{"compound": "Ni2Fe3", "space_group": "C2/m", "method": "EAM (force field)", "average volume per atom [Å^3/atom]": 11.6}
{"compound": "Sn2Si3Ge11", "space_group": "Pm", "method": "SevenNet-l3i5 (machine-learned potential)", "average volume per atom [Å^3/atom]": 24.5}